{"formula": "LaN2", "sg": "#139", "case": "substitutional carbon impurity at the nitrogen site (CN), 2.5% C", "xc": "r²SCAN", "lattice constant a [Å]": 3.743, "lattice constant c [Å]": 6.253, "mean distance from the doped site to its nearest neighbour [Å]": 1.210, "change in volume per atom [%]": 0.941}
{"formula": "La3CoAl3Sn2", "sg": "P31m", "case": "neutral Sn vacancy, 27-atom cell, from the pure elements", "xc": "LAK", "remark": "doubtful: it includes the strain energy of another functional's geometry", "formation energy [eV]": 1.37}
{"formula": "AuGeP2", "sg": "#122", "case": "(110) face, 7.8 Å film", "xc": "HSE", "ionization energy [eV]": 5.36}
{"formula": "Zr4FeCu3", "sg": "#123", "case": "(110) face, 11.3 Å film", "xc": "EAM (force field)", "surface energy [J/m²]": 2.12}
{"formula": "Y6P3TeSe2", "sg": "P-1", "case": "Cl substituting for P (site 2 of 2), 1 in 9", "xc": "MS0", "density of states within about 0.4 eV of the Fermi level [states/eV per atom]": 0.335}
{"formula": "magnesium indium selenide", "sg": "#82", "case": "substitutional mercury impurity at the indium site (HgIn) (site 1 of 2), 1 in 10", "xc": "rVV10", "remark": "doubtful: it includes the strain energy of another functional's geometry", "substitution energy [eV]": 1.96}
{"formula": "MgMn2Cl6", "sg": "#12", "case": "2D sheet, 2 layers", "xc": "r²SCAN", "remark": "not the ground state", "magnetic moment [μB per atom]": 1.11}
{"formula": "AuCu2Sn3", "sg": "R-3c", "xc": "GGA-PBEsol", "density of states within about 0.4 eV of the Fermi level [states/eV per atom]": 0.336}